DFT results

1. Br2I2RbTl in No. 15: G₀W₀@r2SCAN least direct gap by G0W0 from r2SCAN 3.45 eV, excess of the least direct gap over the band gap by G0W0 from r2SCAN 0.00 eV
2. GeS2 in No. 22, start: r²SCAN: G₀W₀@r2SCAN least direct gap by G0W0 from r2SCAN 5.08 eV, excess of the least direct gap over the band gap by G0W0 from r2SCAN 0.03 eV
3. Na2O7Se2 in No. 2: G₀W₀@r2SCAN least direct gap by G0W0 from r2SCAN 7.14 eV, excess of the least direct gap over the band gap by G0W0 from r2SCAN 0.14 eV
4. ReSi18N30H11 in P1, start: r²SCAN: G₀W₀@r2SCAN least direct gap by G0W0 from r2SCAN 2.45 eV